Calculated properties

[rev-vdW-DF2] ordered NbAs0.5P0.5(010) slab (space group Imm2), film 6.9 angstroms in thickness (remark: doubtful: it includes the strain energy of another functional's geometry): surface energy = 2.6 J m⁻²
[r2SCAN+D3(BJ)] Al2GaB3N3P3 (space group P-62m), Pb substituting for Al, 1 in 6 (remark: doubtful: it includes the strain energy of another functional's geometry): substitution energy = 4.7 eV
[GGA-PBE] ordered Ge0.75Si0.25 (space group Cm): lattice constant a = 14.91 Å, unit-cell parameter b = 4.007 Å, lattice parameter c = 6.946 Å
[LDA] ordered AlP0.8As0.2(11-20) slab (space group R3m), film 3.9 angstroms in thickness: calculated VBM–CBM gap = 2.1 eV
[GGA-PBEsol] Ga (space group Cmce) (remark: doubtful): density of states N(E) averaged over approximately E_F ± 0.4 eV = 0.230 states/eV per atom
[LDA] Cd3Hg3Se2Te4 (space group P1), neutral Se vacancy (site 1 of 2), supercell size: 24 atoms: calculated largest energy gap near the Fermi level = 0.353 eV, calculated ε(lowest unoccupied) − ε(highest occupied) = 0.353 eV
[LDA] oP10-FeB4(010) slab, film 7.9 angstroms in thickness (remark: doubtful): density of states N(E) averaged over approximately E_F ± 0.2 eV = 0.360 states/eV per atom
[GGA-PBEsol] ScBi2SbTe6, sheet (remark: doubtful): IP = 5.0 eV
[r2SCAN+rVV10] HfPtS2Te2 (space group Pm), ultrathin sheet, thickness 1 layer: electron work function = 5.4 eV
[GGA-PBE] omega-phase Ti(0001) slab, film 6.5 angstroms in thickness: electron work function = 3.3 eV; vs experimental value: Ti (hcp, P63/mmc): work function 4.45 eV ((0001) face)
[GGA-PBE] zinc-blende MgO(110) slab, film 9.6 angstroms in thickness (remark: doubtful: it includes the strain energy of another functional's geometry): surface energy = 1.4 J m⁻²; vs experimental value: MgO (Fm-3m): mean surface energy 1 J/m² (298 K, in vacuum)
[AM05] LiYS2 (space group R-3m): calculated largest energy gap near the Fermi level = 1.762 eV, calculated ε(lowest unoccupied) − ε(highest occupied) = 1.762 eV
[GGA-PBEsol] rock-salt ScAs (space group Fm-3m), neutral Cu interstitial, 32-atom cell: density of states N(E) averaged over approximately E_F ± 0.4 eV = 0.182 states/eV per atom
[LDA] CsAlO2 (space group Fd-3m), Zn substituting for Al, 1 in 8: calculated largest energy gap near the Fermi level = 3.968 eV, calculated ε(lowest unoccupied) − ε(highest occupied) = 0.000 eV
[GGA-PBE] TiTa2Co9 (space group Cmmm): atomic volume = 12 Å³/atom
[LAK] In3GaTe3Se (space group Immm): density of states N(E) averaged over approximately E_F ± 0.4 eV = 0.369 states/eV per atom